orthorhombic RuCS in Pmn2_1, -2.4% isotropic strain within the (100) plane by DFT-PBEsol => calculated Eg 0.0 eV
monoclinic TaNbO5 in Pm, ε_[001] = -2%, uniaxial by DFT (LDA) (remark: doubtful) => calculated Eg 2.1 eV
monoclinic K2Na2H4SeS3 in Cm, shear strain of +2.25% between the [100] and [010] directions by LAK => calculated Eg 3.6 eV
rhombohedral ordered Sc0.5Al0.5N in R-3m, ε_[11-20] = +3%, uniaxial by GW (G₀W₀@PBE) => calculated Eg 1.9 eV
CaH12O6Cl2 in P321 by AM05 => calculated Eg 5.2 eV
trigonal HfZrSi4N6 in P3m1 by DFT-HSE06 => calculated Eg 0.0 eV
ordered In0.5Ga0.5Se, freestanding sheet, uniaxial Δa/a0 = +1.6%, with a the shortest lattice vector by HSE06@PBE => calculated Eg 2.4 eV
chalcopyrite copper gallium telluride, -0.8% isotropic strain within the (001) plane by PBE0 => calculated Eg 1.8 eV; vs measured: unstrained CuGaTe2 (chalcopyrite, I-42d): band gap 1.24 eV (direct)